Computed values

Within r²SCAN, DyCu2Si2 (I4/mmm) is found to have a magnetic moment of 0.9 μB/atom.